First-principles data

With r2SCAN, we obtain for Ba₈RuSi (No. 129) a largest atomic magnetic moment of 0.11 Bohr magnetons, a saturation magnetization of 0.00 T, an absolute value of the spin polarization at EF of 10 % and an E(lowest non-FM order) − E(FM) of 91 meV per magnetic atom.

Calculations on Cu₂BeI₄ (No. 82) with HSE06+D3 yield an atomic volume of 27.4 Å3/atom.